Computed values

| Crystal | Case | Theory | Remark | Zero-point correction to the barrier to pass through the sheet from where it lands (from above) [eV] |
|---|---|---|---|---|
| isolated H atom on suspended monolayer h-BN with one N monovacancy | the relaxed defect's faces differ, one named the top side | r²SCAN+rVV10 | only between two bound sites, not for getting free; leaving the opening costs more | 0.01 |